Calculated properties

ordered HgSe0.4Te0.6 [No. 160], +0.75% uniaxial strain along [1-100] | Stillinger-Weber (force field) (remark: without LO-TO splitting) | maximum zone-center phonon frequency (no LO-TO splitting): 205 cm-1
ZnN2F2 [No. 12], at 0.5 GPa | rVV10 (remark: doubtful: the cell may not be fully relaxed; without LO-TO splitting) | maximum zone-center phonon frequency (no LO-TO splitting): 2316 cm-1
ZrPdCuSn [No. 216] | DFT (r2SCAN) (remark: without LO-TO splitting) | maximum zone-center phonon frequency (no LO-TO splitting): 168 cm-1
SnGeSi6 [Pm] | DFT-PBEsol (remark: without LO-TO splitting) | maximum zone-center phonon frequency (no LO-TO splitting): 492 cm-1
CdNbPt2 [No. 123] | PET-OMAD-S (machine-learned potential) (remark: without LO-TO splitting) | maximum zone-center phonon frequency (no LO-TO splitting): 216 cm-1
MgZnTe2 [I-42d], -0.5% biaxial strain in the (110) plane | DFT (r2SCAN) (remark: without LO-TO splitting) | maximum zone-center phonon frequency (no LO-TO splitting): 261 cm-1
CaP3 [C2/m] | DFT-PBEsol (remark: without LO-TO splitting) | maximum zone-center phonon frequency (no LO-TO splitting): 453 cm-1
cotunnite-type lead bromide, at 2 GPa | DFT (r2SCAN) (remark: without LO-TO splitting) | maximum zone-center phonon frequency (no LO-TO splitting): 153 cm-1
Cu2CdSiSTe2Se [Cm], +3.6% shear strain between [100] and [010] | DFT-PBEsol (remark: without LO-TO splitting) | maximum zone-center phonon frequency (no LO-TO splitting): 428 cm-1
HfNbCSn [No. 186] | MACE-MPA-0 (machine-learned potential) (remark: without LO-TO splitting) | maximum zone-center phonon frequency (no LO-TO splitting): 489 cm-1
BaRh2P2 [No. 139] | DFT (r2SCAN) (remark: without LO-TO splitting) | maximum zone-center phonon frequency (no LO-TO splitting): 379 cm-1
Ni7Ge [No. 225] | PET-OMat-S (machine-learned potential) (remark: without LO-TO splitting) | maximum zone-center phonon frequency (no LO-TO splitting): 300 cm-1
ordered Ge0.625Sn0.375 [No. 115] | DFT-PBEsol (remark: without LO-TO splitting) | maximum zone-center phonon frequency (no LO-TO splitting): 253 cm-1
YNi3Cu2 [P6/mmm], +1.5% biaxial strain in the (0001) plane, other dimensions held | DFT (r2SCAN) (remark: without LO-TO splitting) | maximum zone-center phonon frequency (no LO-TO splitting): 300 cm-1
γ-molybdenum monocarbide, +3% biaxial strain in the (10-10) plane | hybrid DFT (HSE06) (remark: without LO-TO splitting) | maximum zone-center phonon frequency (no LO-TO splitting): 590 cm-1
ZrV3 [Fm-3m], on the lattice of TiV3 | DFT (r2SCAN) (remark: without LO-TO splitting) | maximum zone-center phonon frequency (no LO-TO splitting): 277 cm-1
BSi2P [I-42d], at 12 GPa | DFT (r2SCAN) (remark: without LO-TO splitting) | maximum zone-center phonon frequency (no LO-TO splitting): 846 cm-1
SrCu2SiS4 [No. 121] | PET-OMAD-S (machine-learned potential) (remark: without LO-TO splitting) | maximum zone-center phonon frequency (no LO-TO splitting): 516 cm-1
HfTa2WO10 [No. 99], +1.8% shear strain between [110] and [001] | DFT-PBEsol (remark: without LO-TO splitting) | maximum zone-center phonon frequency (no LO-TO splitting): 1016 cm-1
CsPdBr3 [No. 12], +4.5% biaxial strain in the (100) plane | DFT (r2SCAN) (remark: without LO-TO splitting) | maximum zone-center phonon frequency (no LO-TO splitting): 256 cm-1
MgCd2SeSTe [No. 8], +3% biaxial strain in the (001) plane | DFT (r2SCAN) (remark: without LO-TO splitting) | maximum zone-center phonon frequency (no LO-TO splitting): 313 cm-1
La4O4TeS [No. 65], +1.6% biaxial strain in the (100) plane, other dimensions held | DFT-PBEsol (remark: without LO-TO splitting) | maximum zone-center phonon frequency (no LO-TO splitting): 520 cm-1
NbNiCuAl [No. 216] | PET-OMAD-S (machine-learned potential) (remark: without LO-TO splitting) | maximum zone-center phonon frequency (no LO-TO splitting): 279 cm-1
hcp gold [No. 194], +1% uniaxial strain along [11-20], other dimensions held | hybrid DFT (HSE06) (remark: without LO-TO splitting) | maximum zone-center phonon frequency (no LO-TO splitting): 140 cm-1